First-principles data

| Formula | Case | Functional | Remark | Segregation energy from a substitutional site in bulk Mo (negative if bound) [eV] |
|---|---|---|---|---|
| Ag at the Σ3 (112)[1-10] symmetric tilt grain boundary in bcc Mo | substituting on the most compressed Mo site, one solute atom per 0.73 nm² | r²SCAN | this method missed its lab check | 0.00 |